crystal, theory, remark, result
"β-Ta2N(11-2-1)/cubic ZrMo2(111) junction, lattice match 3", r2SCAN+rVV10, -, ideal work of separation 4.82 J/m2; shortest interatomic distance across the interface 2.18 Å; CPD -0.373 eV
hexagonal MoSe2(0001)/ε-GaSe(0001) junction, r2SCAN+rVV10, -, ideal work of separation 0.260 J/m2; shortest interatomic distance across the interface 3.63 Å; interface dipole potential 0.0411 eV
Cmc21 Sr2Nb2O7(010) on Fm-3m RbH(100), r2SCAN+rVV10, -, ideal work of separation 0.381 J/m2; shortest interatomic distance across the interface 2.51 Å; interface dipole potential 0.909 eV
cubic KTaO3(100)/tetragonal Cu2CdSnS4(001) junction, r2SCAN+rVV10, -, ideal work of separation 0.556 J/m2; shortest interatomic distance across the interface 1.98 Å; interface dipole potential -2.49 eV
Fm-3m Au(110) on P63/mmc LiO(10-10), r2SCAN+rVV10, this method failed a lab check: work of separation, ideal work of separation 0.494 J/m2
"β-TeO3(0001)/rhombohedral Ba2PCl(0001) junction, lattice match 2", r2SCAN+rVV10, -, ideal work of separation 1.71 J/m2
loellingite FeAs2(101)/tetragonal Sr3Ti2O7(001) junction, r2SCAN+rVV10, -, ideal work of separation 0.785 J/m2; shortest interatomic distance across the interface 1.93 Å; interface dipole potential 3.25 eV
rhombohedral InSe(0001)/tetragonal LuVO4(100) junction, r2SCAN+rVV10, -, ideal work of separation 0.276 J/m2; shortest interatomic distance across the interface 3.10 Å; interface dipole potential 0.0332 eV